Crystal  Case  Method  Remark  Result
thermal ALD of Rh on Rh(211) from Rh(hfac)(CO)2, then H2  doses: 10 Pa for 2 s then 100 Pa for 10 s, with 5 s purges, hfac: hexafluoroacetylacetonate  a mean-field microkinetic model on optB88-vdW//rev-vdW-DF2 (worse than guessing on published processes)  this model missed its lab check; every site acts as a step edge in the model; the precursor already loosens a ligand as it lands; the model has no sink for the precursor's carbon, so any that stays limits growth  ALD window lower temperature limit, 50–400 °C scan 175 °C
amorphous-phase Ta3N5  reaction Ta-N + NH3 → Ta-NH2 + H-N of one molecule with one Ta-N bond, after reaction at a representative 2.08 Å Ta–N bond, attacked Ta with 6 N neighbours, leaving N with 4 Ta at 99°, 103°, 110° to the bond  r2SCAN+rVV10  a learned potential made the glass; other bonds change too; the molecule splits at another bond first; the attacked bond doesn't fully break; the search may have missed a lower form  Ta–N distance for the scissile bond (attacked to departing atom) 2.17 Å; distance between the attacked Ta and the N of the molecule 2.19 Å; interatomic distance between the reacting molecule's N and the migrating H 2.42 Å; distance of the transferred hydrogen atom from the leaving nitrogen atom 1.03 Å
atomic H adsorbed on Ni-terminated δ-Ni2Si(100) (axes b < a < c) precovered with 7.6 H per nm²  surface cell area 1.05 nm²  rev-vdW-DF2  this method missed its lab check on clean surfaces  formation energy with H2(g) as the reference state -0.14 eV; shift in adsorption energy vs. the clean surface (positive if weaker) 0.13 eV
reaction Al(C2H5)3* → Al(C2H5)2* + C2H5* on Al/Ni-terminated NiAl(110) precovered with 2.4 dmap per nm²  1.64 nm² cell, dmap: 1-dimethylamino-2-propoxide  harmonic transition-state theory on optB88-vdW//rev-vdW-DF2  the same calculation in rev-vdW-DF2 missed its lab check on clean surfaces' barriers; it may split as it lands; the layer has a lower arrangement that the search missed; the saddle has no imaginary mode on a rigid slab; may be too fast, as any rise to the separated fragments isn't counted  log10(k_1/s⁻¹), forward step, T = 200 °C 1.2; log10(k_1/s⁻¹), forward step, T = 300 °C 2.5; log10(k_1/s⁻¹), forward step, T = 400 °C 3.4